Calculated properties

Calculations on the (001) surface of InSnSe3 (space group P-1) (7.2 Å film) with DFT-PBEsol yield a mean distance to the closest neighbouring atom of 2.555 Å, a slab thickness between the outermost nuclei of 5.912 Å and a shortest nearest-neighbor distance of 2.386 Å. With DFT (LDA), we obtain for Se substituting for Cu in CuBS2 (space group I-42d) (1 in 8) (remark: doubtful) a net spin magnetisation per cell of 0.124 Bohr magnetons and a maximum site-projected spin moment of 0.068 Bohr magnetons. With DFT-PBEsol, we obtain for the (010) surface plane of GeHfO8Sn2 (space group Cmmm, #65) (10.0 Å film) an EA of 5.89 eV. With DFT-PBEsol, we obtain for Au5Pt4 (space group I4/mmm, #139) a softest optical mode frequency at q = 0 (negative if unstable) of 79.45 1/cm.